DFT results

orthorhombic Ga₃PAsSb [Imm2] by WC (remark: doubtful: the gap is so narrow that the bands may be inverted) -> hole mass (harmonic mean over directions) 0.066 m_e
monoclinic MoWTeSSe₂ [Pm] by LDA -> hole mass (harmonic mean over directions) 1.035 m_e
monoclinic TiHf₂S₆ [C2/m], free-standing 2D crystal, 1-layer-thick film by GLLB-SC -> hole mass (harmonic mean over directions) 0.266 m_e
monoclinic MoWS₃Se [Pm] by GLLB-SC -> hole mass (harmonic mean over directions) 0.753 m_e
rhombohedral VCu₃SeS₃ [R3m] by LDA -> hole mass (harmonic mean over directions) 0.598 m_e, energy of mixing from Cu3VS4 and Cu3VSe4 in the P-43m structure -2.953 meV/atom
cubic ordered Zn₀.₇₅Cd₀.₂₅O [P-43m] by vdW-DF -> hole mass (harmonic mean over directions) 0.341 m_e, highest zone-centre vibration of the computed cell 489.6 cm⁻¹, energy of mixing from ZnO and CdO in the F-43m structure 25.25 meV/atom
orthorhombic GeS [Pnma], sheet, 2 layers by PBE -> hole mass (harmonic mean over directions) 1.485 m_e
monoclinic AlYGaScN₄ [Pm] by LDA (remark: doubtful) -> hole mass (harmonic mean over directions) 1.147 m_e
tetragonal Ac₄O₄Br₃Cl [I4mm] by PBEsol -> hole mass (harmonic mean over directions) 0.721 m_e, shear modulus (Hill average) 32.71 GPa, Young's modulus (Hill average) 83.64 GPa, highest zone-centre vibration of the computed cell 481.7 cm⁻¹, energy of mixing from AcOCl and AcOBr in the P4/nmm structure 4.409 meV/atom, Poisson's ratio (Hill average) 0.278
trigonal Sc₆Ga₂BAl₃N₁₂ [P31m] by PBEsol (remark: doubtful) -> hole mass (harmonic mean over directions) 4.445 m_e
orthorhombic TiHfN₂Cl₂ [Pmm2] by LDA (remark: doubtful) -> hole mass (harmonic mean over directions) 0.406 m_e
tetragonal ZrHfSiGeO₈ [I-4] by r2SCAN -> hole mass (harmonic mean over directions) 1.522 m_e, energy of mixing from HfZrGe2O8 and HfZrSi2O8 in the I-4 structure 4.806 meV/atom
rhombohedral ordered Mg₀.₅Zn₀.₅Se [R3m] by PBEsol -> hole mass (harmonic mean over directions) 0.299 m_e, shear modulus (Hill average) 19.88 GPa, Young's modulus (Hill average) 53.20 GPa, elastic constant C11 87.03 GPa, elastic constant C12 40.34 GPa
monoclinic Ge₂SiP₃ [Cm] by PBE+D3(BJ) (remark: doubtful: the gap is so narrow that the bands may be inverted) -> hole mass (harmonic mean over directions) 0.247 m_e
Si2AsP [Cm] by PBE+D4 -> hole mass (harmonic mean over directions) 0.459 m_e
monoclinic InSc₃Y₂N₆ [Cm] by LDA -> hole mass (harmonic mean over directions) 0.521 m_e
SnZnSe2 [R3m] by LDA (remark: doubtful: the gap is so narrow that the bands may be inverted) -> hole mass (harmonic mean over directions) 0.303 m_e
monoclinic Al₄ScYN₆ [Cm] by LDA -> hole mass (harmonic mean over directions) 0.474 m_e
GeSiO4 [Pmn21] by PBEsol -> hole mass (harmonic mean over directions) 1.263 m_e
Sn4Se5S3 [Cm] by PBE+D3(BJ) -> hole mass (harmonic mean over directions) 0.764 m_e
monoclinic MoSeTe [Cm], free-standing 2D crystal, 2 layers thick by LDA (remark: doubtful) -> hole mass (harmonic mean over directions) 0.790 m_e
monoclinic magnesium metagermanate [Cm] by PBE+D3(BJ) (remark: doubtful: the gap is so narrow that the bands may be inverted) -> hole mass (harmonic mean over directions) 4.180 m_e
monoclinic CdZn₃TeSe₂S [Cm] by r2SCAN -> hole mass (harmonic mean over directions) 0.294 m_e, energy of mixing from Zn4TeSe2S and Cd4TeSe2S in the P-42m structure 13.29 meV/atom
cubic Bi₃Fe₄V₄As [P-43m] by PBEsol (remark: doubtful: the gap is so narrow that the bands may be inverted) -> hole mass (harmonic mean over directions) 1.016 m_e